Calculated properties

Mg8Cu5AuGe2 (space group C2/m, #12) by r2SCAN meta-GGA -> average nearest-neighbor distance around Au (CN = 8) 2.761 Å, average nearest-neighbor distance around Cu (CN = 8) 2.753 Å
PdAuCu2In4Sn8 (space group C2/m, #12) by r2SCAN meta-GGA -> average nearest-neighbor distance around Au (CN = 8) 2.856 Å, average nearest-neighbor distance around Pd (CN = 8) 2.795 Å